{"compound": "EuGa3Al", "space_group": "I4mm", "system": "+0.8% uniaxial strain along [001]", "method": "DFT (PBE)", "remark": "doubtful", "density of states within about 0.2 eV of the Fermi energy [states/eV per atom]": 0.386, "spin polarization around the Fermi energy [%]": 44.38}
{"compound": "NiCu3Al3", "space_group": "Cm", "method": "DFT-LDA", "density of states within about 0.2 eV of the Fermi energy [states/eV per atom]": 0.238}
{"compound": "ZrTaC2", "space_group": "R-3m", "method": "LDA (VWN)", "density of states within about 0.2 eV of the Fermi energy [states/eV per atom]": 0.286, "average Fermi velocity [10⁵ m/s]": 7.181}
{"compound": "W3Pt2Al4", "space_group": "C222", "method": "DFT (PBEsol)", "density of states within about 0.2 eV of the Fermi energy [states/eV per atom]": 0.712}
{"compound": "V2OTeI2", "space_group": "P4mm", "method": "DFT-LDA", "density of states within about 0.2 eV of the Fermi energy [states/eV per atom]": 0.923}
{"compound": "simple cubic elemental antimony", "method": "WC", "remark": "doubtful", "density of states within about 0.2 eV of the Fermi energy [states/eV per atom]": 0.479}
{"compound": "Li2Zn2GaSb", "space_group": "R3m", "method": "DFT (PBE)", "density of states within about 0.2 eV of the Fermi energy [states/eV per atom]": 0.273}
{"compound": "Nb3Rh", "space_group": "Pm-3n", "method": "DFT (PBE)", "density of states within about 0.2 eV of the Fermi energy [states/eV per atom]": 0.764}
{"compound": "Zr3CN2", "space_group": "P-3m1", "system": "+1% biaxial strain in the (0001) plane", "method": "DFT (PBE)", "density of states within about 0.2 eV of the Fermi energy [states/eV per atom]": 0.300}
{"compound": "ReSTe", "space_group": "P-6m2", "method": "PBE+D3(BJ)", "density of states within about 0.2 eV of the Fermi energy [states/eV per atom]": 0.878}
{"compound": "LiErTa", "space_group": "P63/mmc", "method": "LDA+U", "density of states within about 0.2 eV of the Fermi energy [states/eV per atom]": 2.885, "spin polarization around the Fermi energy [%]": -63.23, "max. atomic spin moment ms [Bohr magnetons]": 2.575}
{"compound": "D019 WCo3", "space_group": "P63/mmc", "method": "DFT (PBEsol)", "density of states within about 0.2 eV of the Fermi energy [states/eV per atom]": 0.741, "spin polarization around the Fermi energy [%]": -9.80, "max. atomic spin moment ms [Bohr magnetons]": 0.308}